First-principles data

## SnCr2Ag2S6 in C2/m, no. 12
DFT (r2SCAN) results
volume: 22.3 Å³/atom

## Pb2MgI6 in C2/m, no. 12, atomically thin sheet, layer count 1
r2SCAN+D3(BJ) results
ionization potential: 6.39 eV

## HfTeSe4 in P2/m, no. 10, atomically thin sheet, layer count 1
PET-OMAD-S+D3(BJ) (machine-learned potential) results
cleavage energy: 0.62 J/m2

## chalcopyrite ZnGeP2 in I-42d, no. 122, Ag_Zn center, 1 out of 10
optB88-vdW results
remark: doubtful: it includes the strain energy of another functional's geometry
substitution energy: 1.50 eV

## Ru2MoZr3Si3 (010) surface in Amm2, no. 38, 5.9 Å thick film
DFT (r2SCAN) results
density of states within about 0.2 eV of the Fermi level: 0.824 states/eV per atom

## trigonal BiF3 (0001) surface, 3.6 Å thick film
DFT-PBEsol results
electron affinity: 4.68 eV

## NbGe (001) surface in P213, no. 198, 15.3 Å thick film
HISS results
work function: 4.14 eV

## Mg2MoPd9 in P4/mmm
r2SCAN+rVV10 results
density of states within about 0.4 eV of the Fermi level: 0.722 states/eV per atom